Calculated properties

Q: What does HISS give for a Si dangling bond (backed by two O and one Si) near the interface of SiO2 on Si(110) (1.4 Å into the amorphous SiO2 from interface 1, total charge -1, reaction: Si-H → bare Si + H in a nearby bond) (remark: one path at one site in one model; the bonds that change differ from those named; the same calculation in HSE06 missed its lab check)?
A: The energy of the transition state relative to the neutral passivated site alone and an electron at the conduction edge of Si is 3.82 eV.